Compound & Symmetry & Theory & Result \\
\hline
BaMg5Sb4 & P3m1 & HSEsol & net spin moment 0.00 μ_B/atom \\
monoclinic La$_{2}$CeO$_{5}$ & P2$_{1}$/m & HSE06 & calculated energy band gap 3.59 eV \\
Fe2IrTcO8 & P-1 & r²SCAN & cell volume per atom 10.4 Å³/atom \\
orthorhombic perovskite EuHfO$_{3}$ & - & r²SCAN & highest magnetic moment on any atom 6.71 Bohr magnetons; magnetization 0.00 T; energetic preference for ferromagnetism over the lowest-lying alternative ordering -1 meV per magnetic atom \\